crystal	symmetry	case	functional	remark	result
Ba₃HfTi₂O₉	P3̄m1, No. 164	Ga(Ti), 1 in 6	r²SCAN+D3(BJ)	doubtful	net spin magnetic moment per cell 1 Bohr magnetons
ordered Rb₀.₅K₀.₅Cl₂	P1̄, No. 2	-	HSE06	doubtful: it includes the strain energy of another functional's geometry	alloy formation enthalpy from the C2/m parent compounds KCl₂ and RbCl₂ 3.982 meV atom⁻¹